First-principles data

1. freestanding HfO2 membrane with (010) faces and 6 cation layers, derived from the polar oIII polymorph (Pca2_1), polar axis along c, under -3% biaxial strain, clean surfaces: one-shot HSE06 on r²SCAN+rVV10 orbitals and geometries (remark: not checked against measurements) E_surf (mean of both faces, relative to the equally strained crystal) 1.9 J/m2, formation energy from unstrained monoclinic (P21/c) bulk 651.0 meV per cation, energy of the corresponding bulk at the same strain with respect to unstrained monoclinic (P21/c) bulk 162.5 meV per cation
2. a free-standing (100) film of 6 cation layers cut from polar orthorhombic (Pca21) ZrO2, polar axis c, with 2 × (O replaced by 2 F) on each face per 26 Å² cell: PBEsol on r²SCAN+rVV10 geometries (remark: not checked against measurements) E_surf (mean of both faces, relative to the crystal and free HF and H2O at 0 K) -1.0 J/m2, E − E_ref (ref.: bulk monoclinic P21/c with isolated HF and H2O at 0 K) -224.8 meV per cation, bulk energy of the parent phase with respect to monoclinic P21/c bulk 52.3 meV per cation, energy of the exchange reaction between the bare film and HF, evolving H2O, per O replaced by 2 F (negative if exothermic) -2.001 eV, magnitude of the vacuum-level step across the film 0.00 eV
3. a free-standing (100) film of 6 cation layers cut from polar orthorhombic (Pca21) Hf0.5Zr0.5O2, polar axis c, Hf and Zr in alternate planes, with 2 H2O taken up on each face per 26 Å² cell: LDA on r²SCAN+rVV10 geometries (remark: the same calculation in r2SCAN+rVV10 missed its lab check) E_surf (mean of both faces, relative to the crystal and free H2O at 0 K) -0.4 J/m2, energy of adsorption on the initially bare film, per H2O (negative when energetically favoured) -1.800 eV
4. anatase TiO2 (001) (bulk I41/amd, free-standing slab, 3 cation layers), clean surface: HSE06 on r²SCAN+rVV10 geometries (remark: not checked against measurements) E_surf (mean of both faces) 1.1 J/m2, magnitude of the vacuum-level step across the film 0.00 eV